First-principles data

[one-shot HSE06 on r2SCAN+rVV10 orbitals and geometries] a free-standing (010) film of 6 cation layers cut from polar orthorhombic (Pca21) ZrO2, polar axis c, 2×1 cell, bare, doped with 1 Al for Zr and 1 interstitial H per 54 Å² cell, dopants in the outermost cation layer (remark: the same calculation in r2SCAN+rVV10 missed its lab check): ΔE_seg vs. mid-slab site (< 0 if segregation is favored) = -1.417 eV per Al